Simulation summary

ordered Sn₀.₅Ge₀.₅In₂Se₄ [#160], neutral Sn-on-In antisite defect (6-fold site), 28 atoms/cell by r²SCAN+D3(BJ)-ATM+SOC -> near-Fermi-level density of states (DOS, window half-width ≈ 0.4 eV) 0.239 states/eV per atom
Sc2Zn2Sn [P4/mbm], neutral Sn vacancy, 30-atom cell by PBEsol -> near-Fermi-level density of states (DOS, window half-width ≈ 0.4 eV) 0.629 states/eV per atom
ordered TiTa₀.₅Nb₀.₅Se₄ [#8] by LDA -> near-Fermi-level density of states (DOS, window half-width ≈ 0.4 eV) 0.447 states/eV per atom
PtIn2 [Fm-3m], Co substituting for In, 1 in 16 by PBEsol -> near-Fermi-level density of states (DOS, window half-width ≈ 0.4 eV) 0.479 states/eV per atom, spin polarisation near the Fermi level -20.92 %, net spin magnetization integrated over the cell 0.940 Bohr magnetons, largest on-site spin moment 1.585 Bohr magnetons
ordered ScTe₀.₂₅Se₀.₇₅ [#47], neutral O interstitial, 32 atoms/cell by PBEsol (remark: doubtful: the average over energy may be far from the value at the Fermi level itself, and can even change the other way) -> near-Fermi-level density of states (DOS, window half-width ≈ 0.4 eV) 0.605 states/eV per atom
PtY₅S₄ [#139], neutral vacancy on the Y sublattice (next to 1 Pt and 5 S), 30 atoms/cell by PBEsol -> near-Fermi-level density of states (DOS, window half-width ≈ 0.4 eV) 0.459 states/eV per atom
rock-salt scandium monoselenide [#225], I replacing Se, 1 out of 16 by BEEF-vdW -> near-Fermi-level density of states (DOS, window half-width ≈ 0.4 eV) 0.710 states/eV per atom
IrHf₆Sb₂ [#157], Bi replacing Sb, 1 out of 6 by HSE12s -> near-Fermi-level density of states (DOS, window half-width ≈ 0.4 eV) 0.468 states/eV per atom
Ti₄GeC₂P [#187], neutral P-on-Ge antisite defect, 32 atoms/cell by PBEsol -> near-Fermi-level density of states (DOS, window half-width ≈ 0.4 eV) 0.433 states/eV per atom
tungsten diboride [#166] by PBEsol -> near-Fermi-level density of states (DOS, window half-width ≈ 0.4 eV) 0.158 states/eV per atom
GaIrO₄ [#109], neutral vacancy on the Ir sublattice, 24 atoms/cell by r²SCAN+D3(BJ) -> near-Fermi-level density of states (DOS, window half-width ≈ 0.4 eV) 0.518 states/eV per atom
NbZrGe₂Sb₂ [#99], neutral Zr-on-Ge antisite defect, 24 atoms/cell by OFR2 -> near-Fermi-level density of states (DOS, window half-width ≈ 0.4 eV) 0.393 states/eV per atom
Ni₃RhCa₂Sb₄ [#115], neutral vacancy on the Sb sublattice (site 3 of 3), 30 atoms/cell by MS-PBEl -> near-Fermi-level density of states (DOS, window half-width ≈ 0.4 eV) 0.578 states/eV per atom
VInMgCl₆ [#149] by r2SCAN (remark: doubtful: the run may have ended in a false, metastable or unconverged electronic or spin state) -> near-Fermi-level density of states (DOS, window half-width ≈ 0.4 eV) 0.386 states/eV per atom, spin polarisation near the Fermi level 85.70 %, largest on-site spin moment 2.063 Bohr magnetons
GaIr₅Mg₂B₂ [#127] by r²SCAN+rVV10 -> near-Fermi-level density of states (DOS, window half-width ≈ 0.4 eV) 0.263 states/eV per atom
VPd5As [P4/mmm], Ag substituting for Pd (11-fold site), 1 in 20 by r²SCAN+D3(BJ)-ATM -> near-Fermi-level density of states (DOS, window half-width ≈ 0.4 eV) 0.524 states/eV per atom, spin polarisation near the Fermi level 53.65 %, net spin magnetization integrated over the cell 8.935 Bohr magnetons, largest on-site spin moment 2.171 Bohr magnetons